Computed values

At the vdW-DF3-opt1 level, a (1 1 0) slab of tetragonal LaYAl2 [P4/mmm] (5.2 Å film) (remark: doubtful: it includes the strain energy of another functional's geometry) shows a specific surface energy of 1.14 J m⁻².